Task: estimate the transition-state theory on rev-vdW-DF2//r2SCAN+rVV10 result for the reaction MoCl5 → MoCl4* + Cl* at a full inhibitor layer of (dimethylamino)trimethylsilane (bound by SiMe3(NMe2) → SiC4H12N* + CH3*; 0.9 per nm²) on bare amorphous Al2O3 substrate (1.11 nm² cell, gas at 10 Pa) (remark: not checked against measurements; an unconfirmed saddle; one patch of a glass that a learned potential made; with estimated vibrations).
Answer: Arrhenius activation energy of the reaction from the adsorbed state (400 °C) 0.61 eV, log10 of the rate constant of the reaction from the adsorbed state in s⁻¹ (400 °C) 8.7, log10 of the reverse rate constant in s⁻¹ (400 °C) 8.5 and log10 of the forward rate per site in s⁻¹, ignoring the reverse reaction (400 °C) 3.3

Task: estimate the transition-state theory on r2SCAN+rVV10 result for the reaction [C8H17O3P]H* + Ru(EtCp)2 → [C8H17O3P]Ru(EtCp)* + EtCpH (Ru(EtCp)2 = bis(ethylcyclopentadienyl)ruthenium) at a full inhibitor layer of octylphosphonic acid (bound by OctPO3H2 + OH* → PC8H18O3* + H2O; 0.7 per nm²) on methylated a-SiO2 representing SiOCH, with surface densities of 2.8 nm⁻² for Si-CH3 and 1.4 nm⁻² for OH (1.45 nm² cell, gas at 10 Pa) (remark: not checked against measurements; an unconfirmed saddle; one patch of a glass that a learned potential made; the slab may have a lower form; with estimated vibrations).
Answer: Arrhenius activation energy of the reaction from the adsorbed state (250 °C) 1.96 eV, log10 of the prefactor of the reaction from the adsorbed state in s⁻¹ (250 °C) 13.2, log10 of the rate constant of the reaction from the adsorbed state in s⁻¹ (250 °C) -5.7, log10 of the reverse rate constant in s⁻¹ (250 °C) 5.2 and log10 of the forward rate per site in s⁻¹, ignoring the reverse reaction (250 °C) -12.2

Q: What does transition-state theory on HSE06-D3(BJ)//r2SCAN+rVV10 give for the reaction [C5H7O2]* + HfCp2Me2 → Me* + [C5H7O2]Hf(C5H5)2Me* (HfCp2Me2 = bis(cyclopentadienyl)dimethylhafnium) at a full inhibitor layer of acetylacetone (enol) (bound by Hacac + OH* → C5H7O2* + H2O; 3.3 per nm²), less one molecule per cell, on OH-terminated amorphous HfO2 (6.7 OH nm⁻²) (1.19 nm² cell, gas at 10 Pa) (remark: not checked against measurements; an unconfirmed saddle; one patch of a glass that a learned potential made; with estimated vibrations)?
A: The Arrhenius activation energy of the reaction from the adsorbed state (250 °C) is 1.47 eV, the log10 of the rate constant of the reaction from the adsorbed state in s⁻¹ (250 °C) is -2.9 and the log10 of the forward rate per site in s⁻¹, ignoring the reverse reaction (250 °C) is -11.0.

Task: estimate the transition-state theory on rev-vdW-DF2//r2SCAN+rVV10 result for the reaction [CH3O3S]* + Ru(EtCp)2 → EtCp* + [CH3O3S]Ru(EtCp) (Ru(EtCp)2 = bis(ethylcyclopentadienyl)ruthenium) at a full inhibitor layer of methanesulfonic acid (bound by MeSO3H → CH3SO3* + ½ H2; 5.4 per nm²) on clean Cu(111) (1.48 nm² cell, gas at 10 Pa) (remark: not checked against measurements; a higher saddle may lie on the way; a surface atom is drawn up, over an unknown barrier; an inhibitor lifts off the surface, over an unknown barrier; from a constrained structure, not a true saddle; the reference layer relaxed to a lower form; the true top may be higher; with estimated vibrations).
Answer: Arrhenius activation energy of the reaction from the adsorbed state (250 °C) 3.63 eV, log10 of the rate constant of the reaction from the adsorbed state in s⁻¹ (250 °C) -21.1 and log10 of the reaction probability per collision (250 °C) -34.8

Q: What does transition-state theory on r2SCAN+rVV10 give for the reaction O-H* + Hf(NMe2)4 → O-Hf(NMe2)3* + HNMe2 (Hf(NMe2)4 = tetrakis(dimethylamido)hafnium) at a full inhibitor layer of ethanol (bound by EtOH + OH* → C2H5O* + H2O; 3.4 per nm²), less one molecule per cell, on amorphous MoO3 with 4.1 OH per nm² (a model of molybdenum's native oxide) (1.46 nm² cell, gas at 10 Pa) (remark: not checked against measurements; a structure isn't fully relaxed; from a constrained structure, not a true saddle; may be too low, as electrons probably enter the slab's coarsely sampled conduction band; one patch of a glass that a learned potential made; the true top may be higher; with estimated vibrations)?
A: The Arrhenius activation energy of the reaction from the adsorbed state (250 °C) is 0.14 eV, the log10 of the prefactor of the reaction from the adsorbed state in s⁻¹ (250 °C) is 13.1, the log10 of the rate constant of the reaction from the adsorbed state in s⁻¹ (250 °C) is 11.8, the log10 of the reverse rate constant in s⁻¹ (250 °C) is 6.0 and the log10 of the reaction probability per collision (250 °C) is 0.0.

Task: estimate the transition-state theory on r2SCAN+rVV10 result for the reaction MoCl5 → MoCl4* + Cl* at a full inhibitor layer of pivalic acid (bound by tBuCOOH → C5H9O2* + ½ H2; 3.9 per nm²) on clean TiN(100) (1.78 nm² cell, gas at 10 Pa) (remark: not checked against measurements; an unconfirmed saddle; each molecule is taken to wait as the bound ion; the adsorbed precursor is ionized, so this holds only at about one per cell; the reference layer relaxed to a lower form; with estimated vibrations).
Answer: Arrhenius activation energy of the reaction from the adsorbed state (400 °C) 1.48 eV, log10 of the prefactor of the reaction from the adsorbed state in s⁻¹ (400 °C) 10.8, log10 of the rate constant of the reaction from the adsorbed state in s⁻¹ (400 °C) -0.3 and log10 of the forward rate per site in s⁻¹, ignoring the reverse reaction (400 °C) -2.0

Q: What does transition-state theory on optB88-vdW//r2SCAN+rVV10 give for the reaction [C4H10O3P]H* + Ru(EtCp)2 → [C4H10O3P]Ru(EtCp)* + EtCpH (Ru(EtCp)2 = bis(ethylcyclopentadienyl)ruthenium) at a full inhibitor layer of butylphosphonic acid (bound by BuPO3H2 → PC4H10O3* + ½ H2; 5.7 per nm²) on clean Ru(0001) (1.57 nm² cell, gas at 10 Pa) (remark: not checked against measurements; from a constrained structure, not a true saddle; the reference layer relaxed to a lower form; with estimated vibrations)?
A: The Arrhenius activation energy of the reaction from the adsorbed state (250 °C) is 7.36 eV, the log10 of the rate constant of the reaction from the adsorbed state in s⁻¹ (250 °C) is -58.0 and the log10 of the reaction probability per collision (250 °C) is -67.7.

Q: What does transition-state theory on rev-vdW-DF2//r2SCAN+rVV10 give for the reaction O-H* + Hf(NMe2)4 → O-Hf(NMe2)3* + HNMe2 (Hf(NMe2)4 = tetrakis(dimethylamido)hafnium) at a full inhibitor layer of aniline (bound by aniline + OH* → C6H6N* + H2O; 3.6 per nm²) on native oxide of Co metal (wurtzite CoO(0001) model, 5.7 bridging OH groups per nm²) (1.40 nm² cell, gas at 10 Pa) (remark: not checked against measurements; this method nearly closes the oxide's gap; with estimated vibrations)?
A: The Arrhenius activation energy of the reaction from the adsorbed state (250 °C) is 1.11 eV, the log10 of the rate constant of the reaction from the adsorbed state in s⁻¹ (250 °C) is -2.9 and the log10 of the reaction probability per collision (250 °C) is -16.8.

Q: What does transition-state theory on ωB97M-V//r2SCAN+rVV10 give for the reaction Ru(chd)(CO)3 → Ru(chd)(CO)2* + CO (Ru(chd)(CO)3 = tricarbonyl(1,3-cyclohexadiene)ruthenium) at a full inhibitor layer of acetic acid (bound by AcOH + NH2* → C2H3O2* + NH3; 4.3 per nm²), less one molecule per cell, on a-Si3N4 with 4.3 NH2/nm² and 4.3 NH/nm² (1.16 nm² cell, gas at 10 Pa) (remark: not checked against measurements; an unconfirmed saddle; its edge-sharing tetrahedra may be unusually reactive; one patch of a glass that a learned potential made; the slab has a lower form; with estimated vibrations)?
A: The Arrhenius activation energy of the reaction from the adsorbed state (250 °C) is 1.50 eV, the log10 of the rate constant of the reaction from the adsorbed state in s⁻¹ (250 °C) is -0.6, the log10 of the reverse rate constant in s⁻¹ (250 °C) is 6.5 and the log10 of the reaction probability per collision (250 °C) is -11.2.

Q: What does transition-state theory on r2SCAN+rVV10 give for the reaction MoO2Cl2 → MoOCl2* + O* at a full inhibitor layer of butylamine (bound by BuNH2 → C4H10N* + ½ H2; 5.9 per nm²), less one molecule per cell, on bare Mo(110) (1.54 nm² cell, gas at 10 Pa) (remark: not checked against measurements; from a constrained structure, not a true saddle; the adsorbed precursor is ionized, so this holds only at about one per cell; the top may be a constrained point on the way into the layer; with estimated vibrations)?
A: The Arrhenius activation energy of the reaction from the adsorbed state (400 °C) is 0.21 eV, the log10 of the prefactor of the reaction from the adsorbed state in s⁻¹ (400 °C) is 12.2 and the log10 of the rate constant of the reaction from the adsorbed state in s⁻¹ (400 °C) is 10.6.

Q: What does transition-state theory on r2SCAN+rVV10 give for the reaction Si-H* + Mo(PhEt)2 → Si-Mo(PhEt)(PhEt·H)* (Mo(PhEt)2 = bis(ethylbenzene)molybdenum) on 2×1-reconstructed Si(100) with both atoms of each dimer terminated by one H apiece (1.18 nm² cell, gas at 10 Pa) (remark: this method missed its lab check on sticking probabilities; a lower path may exist; an electron probably moves on adsorption; crowded by its periodic images; the saddle may be that of another motion)?
A: The Arrhenius activation energy of the reaction from the adsorbed state (250 °C) is 1.44 eV, the log10 of the prefactor of the reaction from the adsorbed state in s⁻¹ (250 °C) is 12.3 and the log10 of the rate constant of the reaction from the adsorbed state in s⁻¹ (250 °C) is -1.6.

Task: estimate the transition-state theory on rev-vdW-DF2//r2SCAN+rVV10 result for the reaction O-H* + MoF6 → O-MoF5* + HF on disordered RuO2 adlayer on Ru(0001) with surface OH coverage of 3.8 per nm² (model of native RuOx on Ru) (1.57 nm² cell, gas at 10 Pa) (remark: this method missed its lab check on sticking probabilities; a higher saddle may lie on the way; a structure isn't fully relaxed; its electronic state is in doubt; one patch of a glass that a learned potential made; the reference surface relaxed to a lower form).
Answer: Arrhenius activation energy of the reaction from the adsorbed state (250 °C) 0.30 eV, log10 of the rate constant of the reaction from the adsorbed state in s⁻¹ (250 °C) 10.0, log10 of the reverse rate constant in s⁻¹ (250 °C) 8.3 and log10 of the reaction probability per collision (250 °C) 0.0